NH-precovered Mo(110) (10.7 NH per nm²) with adsorbed MoOF4 (in-plane cell area 1.12 nm²) was studied in r2SCAN+rVV10//rev-vdW-DF2 (remark: the same calculation in rev-vdW-DF2 missed its lab check on clean surfaces), where its adsorption energy E_ads (negative = bound) equals -2.97 eV. Ru(PF3)5 adsorbed on the Ru(0001) surface precovered with 7.5 × 10^14 H atoms/cm² (in-plane cell area 1.59 nm²) was studied in optB88-vdW//rev-vdW-DF2 (remark: the same calculation in rev-vdW-DF2 missed its lab check on clean surfaces), where its adsorption energy E_ads (negative = bound) equals -0.82 eV and its adsorption energy relative to that on the clean surface (positive = destabilized) equals -0.08 eV. Within RPBE//rev-vdW-DF2, atomic Cl adsorbed on PtSi(011) (indexed with b < a < c, Si termination) pre-dosed to 3.8 CH3 per nm² (in-plane cell area 1.58 nm²) (remark: the same calculation in rev-vdW-DF2 missed its lab check on clean surfaces) is found to have an adsorption energy E_ads (negative = bound) of -3.53 eV and an adsorption energy relative to that on the clean surface (positive = destabilized) of -0.05 eV. Within ωB97M-V//r2SCAN+rVV10, PH3 adsorbed on Si(111), with one F on each top Si atom (coverage 0.87 per nm², intact) (remark: not checked against measurements; an idealized termination) is found to have an adsorption energy (negative if bound) of -0.24 eV. Within ωB97M-V//r2SCAN+rVV10, SiHCl3 adsorbed on bare rutile SnO2(110) (coverage 0.78 per nm², intact) (remark: not checked against measurements; depends on the slab's thickness; at best metastable, as a reacted form is lower in r2SCAN+rVV10) is found to have an adsorption energy (negative if bound) of -1.21 eV. CO-precovered Rh(111) (9.9 CO per nm²) with adsorbed N2H4 (in-plane cell area 1.01 nm²) was studied in RPBE//rev-vdW-DF2 (remark: the same calculation in rev-vdW-DF2 missed its lab check on clean surfaces), where its adsorption energy E_ads (negative = bound) equals -0.43 eV and its adsorption energy relative to that on the clean surface (positive = destabilized) equals 0.17 eV. aniline adsorbed on fluorinated wurtzite ZnO(0001), with 5.6 bridging F per nm² (coverage 0.92 × 10¹⁴ cm⁻², molecular state) was studied in ωB97M-V//r2SCAN+rVV10 (remark: not checked against measurements; the slab has an unscreened polarization field; a bond of the surface opens), where its adsorption energy (negative if bound) equals -2.07 eV. Ru(C6H6)(chd) adsorbed on Al-terminated RuAl(100) precovered with 22.3 Ru per nm² (1.61 nm² cell, chd: 1,3-cyclohexadiene) was studied in rev-vdW-DF2 (remark: this method missed its lab check on clean surfaces; the surface itself rearranges; an adsorbate's ring lies on the surface, and has nearly left its metal; it may split as it lands; the search may have missed a lower arrangement of the layer), where its adsorption energy E_ads (negative = bound) equals -6.86 eV. Within RPBE//rev-vdW-DF2, SiH3CH3 adsorbed on Si-terminated C54-TiSi2(111) precovered with 3.9 (Cp) per nm² (1.82 nm² cell) (remark: the same calculation in rev-vdW-DF2 missed its lab check on clean surfaces; the layer has a lower arrangement that the search missed) is found to have an adsorption energy E_ads (negative = bound) of 0.16 eV. SiCl4_ad on the Si termination of tetragonal MoSi2(112) already bearing I adatoms at an areal density of 5.6 nm⁻² (in-plane cell area 1.24 nm²) was studied in RPBE//rev-vdW-DF2 (remark: the same calculation in rev-vdW-DF2 missed its lab check on clean surfaces; the surface itself rearranges), where its adsorption energy E_ads (negative = bound) equals 0.18 eV and its adsorption energy relative to that on the clean surface (positive = destabilized) equals -0.05 eV. adsorbed WF6 on Ge(111):Cl with every surface Ge site bearing one Cl (coverage 0.80 × 10¹⁴ cm⁻², molecular state) was studied in HSE06-D3//r2SCAN+rVV10 (remark: not checked against measurements), where its adsorption energy (negative if bound) equals -0.25 eV. Within ωB97M-V//r2SCAN+rVV10, N2H4 on the bare (0001) facet of hexagonal La2O3 (coverage 0.83 × 10¹⁴ cm⁻², molecular state) is found to have an adsorption energy (negative if bound) of -0.86 eV. N2 adsorbed on Ir(111) precovered with 2.9 CH2CHCH2 per nm² (1.03 nm² cell) was studied in r2SCAN+rVV10//rev-vdW-DF2 (remark: the same calculation in rev-vdW-DF2 missed its lab check on clean surfaces), where its adsorption energy E_ads (negative = bound) equals -0.71 eV and its adsorption energy relative to that on the clean surface (positive = destabilized) equals 0.06 eV. Within r2SCAN+rVV10, TMGa on the bare TaC(100) surface (coverage 0.78 × 10¹⁴ cm⁻², molecular state) (remark: this method missed its lab check) is found to have an adsorption energy (negative if bound) of -1.66 eV. magnesocene adsorbed on clean Al(111) (coverage 0.91 × 10¹⁴ cm⁻², molecular state) was studied in vdW-DF2 (remark: the same calculation in r2SCAN+rVV10 missed its lab check), where its adsorption energy (negative if bound) equals -0.47 eV. Within HSE06-D3//r2SCAN+rVV10, ZrCp(NMe2)3 adsorbed on bare monoclinic HfO2(001) (coverage 0.95 × 10¹⁴ cm⁻², molecular state) (remark: not checked against measurements; partly dissociated, with a bond stretched by over 18%; the surface is metastable, as it has a lower form; a bond of the surface opens) is found to have an adsorption energy (negative if bound) of -4.45 eV. adsorbed SiH3CH3 on Si-terminated NbSi2(10-12) carrying 5.2 pre-adsorbed I per nm² (in-plane cell area 1.53 nm²) was studied in r2SCAN+rVV10//rev-vdW-DF2 (remark: the same calculation in rev-vdW-DF2 missed its lab check on clean surfaces; the surface itself rearranges; an adsorbed state may be short-lived), where its adsorption energy E_ads (negative = bound) equals -0.41 eV. HNMe2 adsorbed on GaN(0001), with H on three in four of the top Ga atoms (coverage 0.95 per nm², intact) was studied in ωB97M-V//r2SCAN+rVV10 (remark: not checked against measurements; the slab has an unscreened polarization field; a bond of the surface opens), where its adsorption energy (negative if bound) equals -1.91 eV. Within r2SCAN+rVV10//rev-vdW-DF2, Cl adsorbed on the Al/Ni-terminated NiAl(110) surface with 22.4 preadsorbed Ni atoms per nm² (in-plane cell area 0.94 nm²) (remark: the same calculation in rev-vdW-DF2 missed its lab check on clean surfaces; the surface itself rearranges; may include the slab's own magnetism; the layer rearranges into a lower form than its reference) is found to have an adsorption energy E_ads (negative = bound) of -3.97 eV and an adsorption energy relative to that on the clean surface (positive = destabilized) of -0.52 eV. pyridine adsorbed on graphite(0001) (coverage 0.77 × 10¹⁴ cm⁻², molecular state) was studied in RPBE-D3//r2SCAN+rVV10, where its adsorption energy (negative if bound) equals -0.44 eV. SiMe3(NMe2) adsorbed on bare GaSb(110) (coverage 0.63 per nm², intact) was studied in r2SCAN+rVV10 (remark: this method missed its lab check), where its adsorption energy (negative if bound) equals -1.02 eV. B2H6 adsorbed on bare GaAs(110) (coverage 0.74 per nm², intact) was studied in r2SCAN+rVV10 (remark: this method missed its lab check), where its adsorption energy (negative if bound) equals -0.34 eV. N/m-WO3(001) (bare surface) (surface concentration 0.92E14 cm-2) was studied in ωB97M-V//r2SCAN+rVV10 (remark: not checked against measurements; at best metastable, as a reacted form is lower in r2SCAN+rVV10), where its adsorption energy (negative if bound) equals -1.57 eV and its E(adsorbate/surface) − E(surface) − ½E(N2) equals 3.43 eV. Within r2SCAN+rVV10//rev-vdW-DF2, H2 on Al/Rh-terminated RhAl(110) in the presence of preadsorbed CH3 (8.9 × 10¹⁴ cm⁻²) (in-plane cell area 1.01 nm²) (remark: the same calculation in rev-vdW-DF2 missed its lab check on clean surfaces) is found to have an adsorption energy E_ads (negative = bound) of -0.05 eV.